Crystal	Symmetry	Functional	Remark	Calculated E$_{CBM}$ − E$_{VBM}$ over the mesh k-points only (may exceed the true E$_g$, taken as 0 if below 0.1 eV) [eV]
BaHoCo$_4$O$_7$	Cmc2$_1$	PBE+U	4f levels left out	0.82
EuNdCuS$_3$	Pnma	PBE+U	4f levels left out	0.85
CrFeNb2O8	Imm2	DFT (r2SCAN)	-	0.97
HgNiAs2O7	C2/c	PBE+U	-	1.75
TlMnZr$_2$F$_{11}$	C2/m	DFT (r2SCAN)	-	4.17
Li$_2$CoNiO$_4$	Imma	PBE+U	-	0.00
Gd$_2$Pt$_3$Ga$_{10}$	P4/mbm	PBE+U	-	0.00
TbFeB$_2$C$_2$	I4/mmm	DFT (PBE)	4f levels left out	0.00
Cs2Cr4O9	P42/m	DFT (r2SCAN)	-	0.41
LiAgV$_2$O$_6$	C2/c	PBE+U	-	1.91
Cs$_2$Ni$_3$HfF$_{12}$	R$\bar{3}$m	DFT (r2SCAN)	-	2.71
LiLaCrO$_4$	P4/nmm	PBE+U	-	0.96